{"formula": "cubic zinc-blende ZnO with 4.17% of the cations substituted by Li and 4.17% by Ga", "case": "fully relaxed Zn₄₄Li₂Ga₂O₄₈ supercell, one special quasi-random structure", "xc": "r2SCAN+rVV10", "effective coordination number of O": 4.0, "average bond length l_av of O [Å]": 1.958}
{"formula": "dual cation-doped m-ZrO₂ (P21/c) with La on 12.5% and Ce on 6.25% of cation sites and charge-compensating vacancies on 3.12% of O sites", "case": "fully relaxed Zr₂₆La₄Ce₂O₆₂ supercell, one special quasi-random structure", "xc": "r2SCAN+rVV10", "effective coordination number of O": 3.3, "average bond length l_av of O [Å]": 2.164}
{"formula": "Hf₀.₅Zr₀.₅O₂ in the antipolar Pbca phase with Sc substituting on 6.25% of cation sites and O-site vacancies on 1.56% (compensating) plus 3.12% (uncompensated) of O sites", "case": "fully relaxed Hf₁₅Zr₁₅Sc₂O₆₁ supercell, one special quasi-random structure", "xc": "r2SCAN+rVV10", "effective coordination number of O": 3.4, "average bond length l_av of O [Å]": 2.133}
{"formula": "polar orthorhombic (Pca21) Hf0.5Zr0.5O2 with Sc on 6.25% of the cation sites and compensating vacancies on 1.56% of the O sites", "case": "(111) film at +2% biaxial strain, one quasi-random Hf15Zr15Sc2O63 cell", "xc": "r2SCAN+rVV10", "effective coordination number of O": 3.4, "average bond length l_av of O [Å]": 2.144}
{"formula": "tetragonal (P42/nmc) phase of Hf₀.₅Zr₀.₅O₂ doped with Ca on 6.25% of cation sites, with 3.12% of the O sites vacant for charge compensation", "case": "Hf₁₅Zr₁₅Ca₂O₆₂ SQS supercell, one configuration, matched to the polar phase's (001) plane at +2% biaxial strain, own lowest-energy orientation", "xc": "r2SCAN+rVV10", "remark": "the tetragonal cell is distorted, and is tetragonal only on average", "effective coordination number of O": 3.2, "average bond length l_av of O [Å]": 2.147}
{"formula": "(Gd, Ti)-codoped HfO₂ in the antipolar Pbca structure (12.5% and 6.25% cation substitution, respectively, with compensating vacancies at 3.12% of O sites)", "case": "fully relaxed Hf₂₆Gd₄Ti₂O₆₂ supercell, one special quasi-random structure", "xc": "r2SCAN+rVV10", "effective coordination number of O": 3.3, "average bond length l_av of O [Å]": 2.120}
{"formula": "Pbca-phase Hf₀.₅Zr₀.₅O₂:Si (Si on 3.12% of cation sites) containing uncompensated vacancies on 1.56% of O sites", "case": "fully relaxed Zr₁₆Hf₁₅SiO₆₃ supercell, one special quasi-random structure", "xc": "r2SCAN+rVV10", "effective coordination number of O": 3.3, "average bond length l_av of O [Å]": 2.115}
{"formula": "polar orthorhombic (Pca21) Hf0.5Zr0.5O2 with Ti on 6.25% of the cation sites", "case": "clamped to the polar phase's (001) plane at -3% biaxial strain, in its own lowest orientation, one quasi-random Hf15Zr15Ti2O64 cell", "xc": "r2SCAN+rVV10", "effective coordination number of O": 3.4, "average bond length l_av of O [Å]": 2.117}
{"formula": "rock salt ZnO with Na on 25% of the cation sites and Ga on 25% of the cation sites", "case": "stress-free, one quasi-random Zn24Na12Ga12O48 cell", "xc": "r2SCAN+rVV10", "effective coordination number of O": 5.3, "average bond length l_av of O [Å]": 2.103}
{"formula": "tetragonal (P42/nmc) phase of Hf₀.₅Zr₀.₅O₂ doped with Y on 6.25% of cation sites, with 1.56% of the O sites vacant for charge compensation", "case": "Hf₁₅Zr₁₅Y₂O₆₃ SQS supercell, one configuration, matched to the polar phase's (001) plane at +1% biaxial strain, own lowest-energy orientation", "xc": "r2SCAN+rVV10", "remark": "the tetragonal cell is distorted, and is tetragonal only on average", "effective coordination number of O": 3.2, "average bond length l_av of O [Å]": 2.144}
{"formula": "tetragonal (P42/nmc) Hf0.5Zr0.5O2 with Ba on 9.38% of the cation sites and compensating vacancies on 4.69% of the O sites", "case": "stress-free, one quasi-random Zr15Hf14Ba3O61 cell", "xc": "r2SCAN+rVV10", "remark": "the tetragonal cell is distorted, and is tetragonal only on average", "effective coordination number of O": 3.3, "average bond length l_av of O [Å]": 2.151}
{"formula": "tetragonal (P42/nmc) phase of Hf₀.₅Zr₀.₅O₂ doped with Ga on 6.25% of cation sites, with 1.56% of the O sites vacant for charge compensation", "case": "Hf₁₅Zr₁₅Ga₂O₆₃ SQS supercell, one configuration, matched to the polar phase's (001) plane at +1% biaxial strain, own lowest-energy orientation", "xc": "r2SCAN+rVV10", "remark": "the tetragonal cell is distorted, and is tetragonal only on average; the atoms moved further after the cell was relaxed, which leaves some stress", "effective coordination number of O": 3.1, "average bond length l_av of O [Å]": 2.112}
{"formula": "tetragonal (P42/nmc) phase of Hf₀.₅Zr₀.₅O₂ doped with Gd on 6.25% of cation sites, with 1.56% of the O sites vacant for charge compensation", "case": "Hf₁₅Zr₁₅Gd₂O₆₃ SQS supercell, one configuration, matched to the polar phase's (111) plane at -1% biaxial strain, own lowest-energy orientation", "xc": "r2SCAN+rVV10", "effective coordination number of O": 3.4, "average bond length l_av of O [Å]": 2.152}
{"formula": "Hf₀.₅Zr₀.₅O₂:La (Pca2₁, 12.5% cation-site substitution, 3.12% of O sites vacant for charge balance)", "case": "(111) film, in-plane biaxial strain +2%, a single quasi-random Hf₁₄Zr₁₄La₄O₆₂ configuration", "xc": "r2SCAN+rVV10", "remark": "the polar phase is strongly distorted", "effective coordination number of O": 3.2, "average bond length l_av of O [Å]": 2.153}
{"formula": "rocksalt AlN co-doped with 8.33% Mg on the cation sublattice and 8.33% O on the anion sublattice", "case": "fully relaxed Al₄₄Mg₄N₄₄O₄ supercell, one special quasi-random structure", "xc": "r2SCAN+rVV10", "effective coordination number of O": 5.9, "average bond length l_av of O [Å]": 2.064}
{"formula": "antipolar o-Hf₀.₅Zr₀.₅O₂ (Pbca) with 6.25% Mn cation substitution compensated by 3.12% vacancies on the O sublattice", "case": "fully relaxed Hf₁₅Zr₁₅Mn₂O₆₂ supercell, one special quasi-random structure", "xc": "r2SCAN+rVV10", "effective coordination number of O": 3.4, "average bond length l_av of O [Å]": 2.134}
{"formula": "lanthanum–cerium co-doped tetragonal HfO₂ (P42/nmc), on 12.5% and 6.25% of cation sites respectively, with 3.12% of O sites vacant as compensation", "case": "fully relaxed Hf₂₆La₄Ce₂O₆₂ supercell, one special quasi-random structure", "xc": "r2SCAN+rVV10", "remark": "the tetragonal cell is distorted, and is tetragonal only on average", "effective coordination number of O": 3.3, "average bond length l_av of O [Å]": 2.161}
{"formula": "polar orthorhombic (Pca21) Hf0.5Zr0.5O2 with Ge on 6.25% of the cation sites", "case": "(111) film at +2% biaxial strain, one quasi-random Hf15Zr15Ge2O64 cell", "xc": "r2SCAN+rVV10", "effective coordination number of O": 3.1, "average bond length l_av of O [Å]": 2.112}
{"formula": "gallium–scandium co-doped tetragonal ZrO₂ (P42/nmc), on 6.25% and 6.25% of cation sites respectively, with 3.12% of O sites vacant as compensation", "case": "fully relaxed Zr₂₈Ga₂Sc₂O₆₂ supercell, one special quasi-random structure", "xc": "r2SCAN+rVV10", "effective coordination number of O": 3.4, "average bond length l_av of O [Å]": 2.140}
{"formula": "non-polar orthorhombic (Pbcn) Hf0.5Zr0.5O2 with Ti on 12.5% of the cation sites", "case": "stress-free, one quasi-random Hf14Zr14Ti4O64 cell", "xc": "r2SCAN+rVV10", "effective coordination number of O": 2.8, "average bond length l_av of O [Å]": 2.066}
{"formula": "Hf₀.₅Zr₀.₅O₂:Er (Pca2₁, 6.25% cation-site substitution, 1.56% of O sites vacant for charge balance)", "case": "(001) film, in-plane biaxial strain +2%, a single quasi-random Hf₁₅Zr₁₅Er₂O₆₃ configuration", "xc": "r2SCAN+rVV10", "effective coordination number of O": 3.3, "average bond length l_av of O [Å]": 2.152}
{"formula": "hexagonal wurtzite GaN with a cation-site Zn fraction of 4.17% and an anion-site O fraction of 4.17%", "case": "fully relaxed Ga₄₆Zn₂N₄₆O₂ supercell, one special quasi-random structure", "xc": "r2SCAN+rVV10", "effective coordination number of O": 3.8, "average bond length l_av of O [Å]": 1.996}
{"formula": "monoclinic (P21/c) HfO2 with Y on 3.12% of the cation sites and Nb on 3.12% of the cation sites", "case": "stress-free, one quasi-random Hf30YNbO64 cell", "xc": "r2SCAN+rVV10", "effective coordination number of O": 3.4, "average bond length l_av of O [Å]": 2.126}
{"formula": "cation-codoped polar orthorhombic HfO₂ containing La (6.25% of cation sites) and Ta (6.25% of cation sites)", "case": "(001) film, in-plane biaxial strain -2%, a single quasi-random Hf₂₈La₂Ta₂O₆₄ configuration", "xc": "r2SCAN+rVV10", "effective coordination number of O": 3.3, "average bond length l_av of O [Å]": 2.115}
{"formula": "cation-codoped polar orthorhombic ZrO₂ containing Gd (3.12% of cation sites) and Ta (3.12% of cation sites)", "case": "fully relaxed Zr₃₀GdTaO₆₄ supercell, one special quasi-random structure", "xc": "r2SCAN+rVV10", "effective coordination number of O": 3.4, "average bond length l_av of O [Å]": 2.144}
{"formula": "monoclinic (P21/c) HfO2 with Y on 6.25% of the cation sites, Sc on 6.25% of the cation sites and compensating vacancies on 3.12% of the O sites", "case": "stress-free, one quasi-random Hf28Y2Sc2O62 cell", "xc": "r2SCAN+rVV10", "effective coordination number of O": 3.4, "average bond length l_av of O [Å]": 2.127}
{"formula": "orthorhombic antipolar HfO₂ (space group No. 61, Pbca) containing indium on 12.5% and niobium on 12.5% of its cation sites", "case": "fully relaxed Hf₂₄In₄Nb₄O₆₄ supercell, one special quasi-random structure", "xc": "r2SCAN+rVV10", "effective coordination number of O": 3.4, "average bond length l_av of O [Å]": 2.123}
{"formula": "hexagonal wurtzite AlN with a cation-site Mg fraction of 4.17% and an anion-site O fraction of 4.17%", "case": "fully relaxed Al₄₆Mg₂N₄₆O₂ supercell, one special quasi-random structure", "xc": "r2SCAN+rVV10", "effective coordination number of O": 3.8, "average bond length l_av of O [Å]": 1.925}
{"formula": "yttrium–scandium co-doped tetragonal ZrO₂ (P42/nmc), on 6.25% and 6.25% of cation sites respectively, with 3.12% of O sites vacant as compensation", "case": "fully relaxed Zr₂₈Y₂Sc₂O₆₂ supercell, one special quasi-random structure", "xc": "r2SCAN+rVV10", "effective coordination number of O": 3.5, "average bond length l_av of O [Å]": 2.168}
{"formula": "tetragonal (P42/nmc) HfO2 with La on 3.12% of the cation sites and Nb on 3.12% of the cation sites", "case": "stress-free, one quasi-random Hf30LaNbO64 cell", "xc": "r2SCAN+rVV10", "remark": "the tetragonal cell is distorted, and is tetragonal only on average", "effective coordination number of O": 3.3, "average bond length l_av of O [Å]": 2.129}
{"formula": "tetragonal (P42/nmc) phase of Hf₀.₅Zr₀.₅O₂ doped with La on 6.25% of cation sites, with 1.56% of the O sites vacant for charge compensation", "case": "Hf₁₅Zr₁₅La₂O₆₃ SQS supercell, one configuration, matched to the polar phase's (111) plane at -2% biaxial strain, own lowest-energy orientation", "xc": "r2SCAN+rVV10", "remark": "the tetragonal cell is distorted, and is tetragonal only on average", "effective coordination number of O": 3.3, "average bond length l_av of O [Å]": 2.140}
{"formula": "monoclinic (P21/c) ZrO2 with La on 6.25% of the cation sites, Ti on 3.12% of the cation sites and compensating vacancies on 1.56% of the O sites", "case": "stress-free, one quasi-random Zr29La2TiO63 cell", "xc": "r2SCAN+rVV10", "effective coordination number of O": 3.3, "average bond length l_av of O [Å]": 2.141}